DFT results

| Formula | Space group | Theory | Hole conductivity effective mass (directional harmonic mean) [mₑ] |
|---|---|---|---|
| AlGa3S2Se4 | Cm | PBEsol+D3(BJ) | 0.442 |